Calculated properties

Compound, Case, Method, Remark, Result
"Cl as an interstitial at the interface of SiO2 on Si(001), graded model", 1.69×10¹⁴ per cm², hybrid DFT (HSE06), another sort of site lies lower; energies inside the insulator are largely the cost of charging the slab; a lone dopant may differ; an idealized interface; this method failed its lab check, "energy relative to the main interface site (as an interstitial, in the interior of Si) 2.28 eV; energy relative to the main interface site (in place of O, in the interface) -0.19 eV; energy relative to the main interface site (as an interstitial, in the interface) 0.00 eV"
"lanthanum impurity on the Si site at the Si(001)/SiO2 interface, structural model including a dimer", 1.69×10¹⁴ per cm², DFT (r2SCAN), energies inside the insulator are largely the cost of charging the slab; a lone dopant may differ; an idealized interface; this method failed its lab check, "energy relative to the main interface site (in place of Si, in the interior of SiO2) 3.24 eV"
Si→Bi substitution at the TiSi(101)/Si(001) junction interface, 1.69×10¹⁴ per cm², hybrid DFT (HSE06), a nearly equal site gives another shift; an idealized interface; the same calculation in r2SCAN failed its lab check, "energy relative to the main interface site (in place of Si, in the interior of Si) 0.82 eV; energy relative to the main interface site (in place of Si, in the third atomic layer of Si) 0.38 eV; energy relative to the main interface site (in place of Si, in the second atomic layer of Si) 0.00 eV; energy relative to the main interface site (in place of Si, in the first atomic layer of TiSi) -0.03 eV; energy relative to the main interface site (in place of Si, in the interior of TiSi) 2.14 eV"
H as an interstitial at the interface of Ti3SiC2(0001) on 4H-SiC(0001), 3.05×10¹⁴ per cm², hybrid DFT (HSE06), a nearly equal site gives another shift; an idealized interface; the same calculation in r2SCAN failed its lab check on Si and Ge, "energy relative to the main interface site (as an interstitial, in the interface) 0.00 eV; energy relative to the main interface site (as an interstitial, in the interior of Ti3SiC2) 0.08 eV"
Pt in place of Mo at the interface of MoSi2(110) on Si(001), 1.12×10¹⁴ per cm², DFT (r2SCAN), another sort of site lies lower; an idealized interface; this method failed its lab check, "energy relative to the main interface site (in place of Si, in the interior of Si) 1.20 eV; energy relative to the main interface site (in place of Si, in the first atomic layer of Si) -0.88 eV; energy relative to the main interface site (in place of Mo, in the second atomic layer of MoSi2) 0.00 eV; energy relative to the main interface site (in place of Mo, in the interior of MoSi2) 1.72 eV"
Al- or Ga-site Be at the Al0.25Ga0.75As-on-GaAs(001) interface, 1.56×10¹⁴ per cm², hybrid DFT (HSE06), -, "energy relative to the main interface site (in place of Ga, in the interior of GaAs) -0.03 eV; energy relative to the main interface site (in place of Ga, in the third atomic layer of GaAs) 0.00 eV; energy relative to the main interface site (in place of Al, in the second atomic layer of Al0.25Ga0.75As) 0.01 eV; energy relative to the main interface site (in place of Al, in the interior of Al0.25Ga0.75As) 0.04 eV"
Ga- or In-site Be at the In0.25Ga0.75N-on-GaN(0001) interface, 2.85×10¹⁴ per cm², DFT (r2SCAN), -, "energy relative to the main interface site (in place of Ga, in the interior of GaN) 0.23 eV; energy relative to the main interface site (in place of Ga, in the fifth atomic layer of GaN) 0.22 eV; energy relative to the main interface site (in place of Ga, in the third atomic layer of GaN) 0.23 eV; energy relative to the main interface site (in place of Ga, in the first atomic layer of GaN) 0.17 eV; energy relative to the main interface site (in place of Ga, in the second atomic layer of In0.25Ga0.75N) 0.00 eV; energy relative to the main interface site (in place of Ga, in the interior of In0.25Ga0.75N) -0.12 eV"
Se_As at the Ag(110)/GaAs(110) interface, 2.2×10¹⁴ per cm², DFT (r2SCAN), a lone dopant may differ; an idealized interface; this method failed its lab check on Si and Ge, "energy relative to the main interface site (in place of As, in the interior of GaAs) 1.17 eV; energy relative to the main interface site (in place of As, in the fifth atomic layer of GaAs) 0.86 eV; energy relative to the main interface site (in place of As, in the second atomic layer of GaAs) 0.15 eV; energy relative to the main interface site (in place of As, in the first atomic layer of GaAs) 0.00 eV"
Al- or Ga-site Sc at the Al0.25Ga0.75As-on-GaAs(001) interface, 1.56×10¹⁴ per cm², DFT (r2SCAN), -, "energy relative to the main interface site (in place of Ga, in the interior of Al0.25Ga0.75As) -0.01 eV; energy relative to the main interface site (in place of Al, in the interior of Al0.25Ga0.75As) 0.07 eV"
Sn in place of Ga or In at the interface of In0.5Ga0.5P on GaAs(001), 1.56×10¹⁴ per cm², hybrid DFT (HSE06), -, "energy relative to the main interface site (in place of Ga, in the interior of GaAs) 0.06 eV; energy relative to the main interface site (in place of Ga, in the fourth atomic layer of GaAs) 0.01 eV; energy relative to the main interface site (in place of Ga, in the second atomic layer of GaAs) 0.00 eV; energy relative to the main interface site (in place of Ga, in the interior of In0.5Ga0.5P) 0.12 eV"
H_i at the AlN/GaN(0001) heterointerface, 2.85×10¹⁴ per cm², DFT (r2SCAN), -, "energy relative to the main interface site (as an interstitial, in the interior of GaN) 0.01 eV; energy relative to the main interface site (as an interstitial, in the interface) 0.00 eV; energy relative to the main interface site (as an interstitial, in the interior of AlN) 0.00 eV"
Tl in place of Ge or Si at the interface of Ge on Si(110), 1.59×10¹⁴ per cm², hybrid DFT (HSE06), -, "energy relative to the main interface site (in place of Si, in the interior of Si) 0.36 eV; energy relative to the main interface site (in place of Ge, in the first atomic layer of Ge) 0.05 eV; energy relative to the main interface site (in place of Ge, in the second atomic layer of Ge) 0.00 eV; energy relative to the main interface site (in place of Ge, in the interior of Ge) -0.04 eV"
Cu_i at the InAs/GaSb(001) heterointerface, 1.33×10¹⁴ per cm², hybrid DFT (HSE06), -, "energy relative to the main interface site (as an interstitial, in the interior of GaSb) 0.14 eV; energy relative to the main interface site (as an interstitial, in the interface) 0.00 eV; energy relative to the main interface site (as an interstitial, in the interior of InAs) 0.00 eV"
O_i at the NiGe(212)/Ge(001) interface, 1.55×10¹⁴ per cm², hybrid DFT (HSE06), another sort of site lies lower; the contact is strongly strained; an idealized interface; the same calculation in r2SCAN failed its lab check, "energy relative to the main interface site (as an interstitial, in the interior of Ge) 0.70 eV; energy relative to the main interface site (as an interstitial, in the interface) 0.00 eV; energy relative to the main interface site (as an interstitial, in the interior of NiGe) 2.08 eV"
Si→S substitution at the PtSi(110)/Si(111) junction interface, 1.3×10¹⁴ per cm², DFT (r2SCAN), another sort of site lies lower; an idealized interface; this method failed its lab check, "energy relative to the main interface site (as an interstitial, in the interface) -0.32 eV; energy relative to the main interface site (in place of Si, in the first atomic layer of PtSi) 0.00 eV; energy relative to the main interface site (in place of Si, in the interior of PtSi) 2.48 eV; energy relative to the main interface site (in place of Pt, in the interior of PtSi) 2.47 eV"
Sc in place of Ni at the interface of NiSi2(001) on Si(001), 1.69×10¹⁴ per cm², DFT (r2SCAN), another sort of site lies lower; a lone dopant may differ; an idealized interface; this method failed its lab check, "energy relative to the main interface site (as an interstitial, in the interior of Si) 1.79 eV; energy relative to the main interface site (in place of Ni, in the interface) 0.00 eV; energy relative to the main interface site (as an interstitial, in the interface) -0.86 eV; energy relative to the main interface site (in place of Ni, in the first atomic layer of NiSi2) 1.04 eV; energy relative to the main interface site (in place of Si, in the second atomic layer of NiSi2) -0.79 eV; energy relative to the main interface site (in place of Ni, in the interior of NiSi2) 2.18 eV"
S in place of P at the interface of TiN(001) on InP(001), 1.43×10¹⁴ per cm², hybrid DFT (HSE06), an idealized interface; the same calculation in r2SCAN failed its lab check on Si and Ge, "energy relative to the main interface site (in place of P, in the interior of InP) 1.44 eV; energy relative to the main interface site (in place of P, in the third atomic layer of InP) 0.82 eV; energy relative to the main interface site (in place of P, in the first atomic layer of InP) 0.00 eV"
substitutional Ge on the Si site at the C49-TiSi2(021)/Si(110) interface, 1.19×10¹⁴ per cm², hybrid DFT (HSE06), the contact is strongly strained; an idealized interface; the same calculation in r2SCAN failed its lab check, "energy relative to the main interface site (in place of Si, in the interior of Si) 0.15 eV; energy relative to the main interface site (in place of Si, in the third atomic layer of Si) 0.12 eV; energy relative to the main interface site (in place of Si, in the first atomic layer of Si) 0.00 eV; energy relative to the main interface site (in place of Si, in the interior of C49-TiSi2) 0.37 eV"
Si→Bi substitution at the NiSi(100)/Si(111) junction interface, 1.3×10¹⁴ per cm², DFT (r2SCAN), the contact is strongly strained; an idealized interface; this method failed its lab check, "energy relative to the main interface site (in place of Si, in the interior of Si) 0.76 eV; energy relative to the main interface site (in place of Si, in the sixth atomic layer of Si) 0.58 eV; energy relative to the main interface site (in place of Si, in the third atomic layer of Si) 0.30 eV; energy relative to the main interface site (in place of Si, in the second atomic layer of Si) 0.27 eV; energy relative to the main interface site (in place of Si, in the first atomic layer of Si) 0.00 eV; energy relative to the main interface site (in place of Si, in the interior of NiSi) 1.52 eV"
Si→Ga substitution at the NiSi(010)/Si(001) junction interface, 1.69×10¹⁴ per cm², DFT (r2SCAN), an idealized interface; this method failed its lab check, "energy relative to the main interface site (in place of Si, in the interior of Si) 0.94 eV; energy relative to the main interface site (in place of Si, in the seventh atomic layer of Si) 0.91 eV; energy relative to the main interface site (in place of Si, in the third atomic layer of Si) 0.59 eV; energy relative to the main interface site (in place of Si, in the first atomic layer of Si) 0.10 eV; energy relative to the main interface site (in place of Si, in the second atomic layer of NiSi) 0.00 eV; energy relative to the main interface site (in place of Si, in the third atomic layer of NiSi) 0.10 eV"
"Pt-for-Ti substitution at the TiSi/Si interface, TiSi(010) ∥ Si(110)", 1.59×10¹⁴ per cm², hybrid DFT (HSE06), another sort of site lies lower; a nearly equal site gives another shift; the contact is strongly strained; an idealized interface; the same calculation in r2SCAN failed its lab check, "energy relative to the main interface site (in place of Si, in the first atomic layer of Si) -1.23 eV; energy relative to the main interface site (in place of Ti, in the second atomic layer of TiSi) -0.03 eV; energy relative to the main interface site (in place of Ti, in the interior of TiSi) 0.95 eV"
"Al in place of Si at the interface of CoSi2(111) on Si(111), type A", 1.95×10¹⁴ per cm², DFT (r2SCAN), the contact is strongly strained; an idealized interface; this method failed its lab check, "energy relative to the main interface site (in place of Si, in the interior of Si) 1.45 eV; energy relative to the main interface site (in place of Si, in the sixth atomic layer of Si) 1.37 eV; energy relative to the main interface site (in place of Si, in the third atomic layer of Si) 1.10 eV; energy relative to the main interface site (in place of Si, in the second atomic layer of Si) 0.61 eV; energy relative to the main interface site (in place of Si, in the first atomic layer of Si) 0.44 eV; energy relative to the main interface site (in place of Si, in the first atomic layer of CoSi2) 0.00 eV"
substitutional Sn on the Si site at the type-A NiSi2/Si(111) interface, 1.95×10¹⁴ per cm², hybrid DFT (HSE06), an idealized interface; the same calculation in r2SCAN failed its lab check, "energy relative to the main interface site (in place of Si, in the interior of Si) 0.22 eV; energy relative to the main interface site (in place of Si, in the third atomic layer of Si) 0.20 eV; energy relative to the main interface site (in place of Si, in the first atomic layer of NiSi2) 0.00 eV; energy relative to the main interface site (in place of Si, in the interior of NiSi2) 0.68 eV"
Co in place of Ni at the interface of NiSi2(110) on Si(110), 1.59×10¹⁴ per cm², DFT (r2SCAN), an idealized interface; this method failed its lab check, "energy relative to the main interface site (as an interstitial, in the interior of Si) 3.01 eV; energy relative to the main interface site (in place of Ni, in the first atomic layer of NiSi2) 0.26 eV; energy relative to the main interface site (in place of Ni, in the second atomic layer of NiSi2) 0.00 eV; energy relative to the main interface site (in place of Ni, in the interior of NiSi2) -0.11 eV"